carbon diselenide (CSe2) (space group Pbcn, No. 60), pressure: 4 GPa by DFT (LDA) (remark: doubtful: it includes the strain energy of another functional's geometry) → H − H(P42/mnm) -26.84 meV atom⁻¹
CTe2 (space group Pa-3), at 2 GPa by SCAN (remark: doubtful: it includes the strain energy of another functional's geometry) → H − H(P42/mnm) -21.76 meV atom⁻¹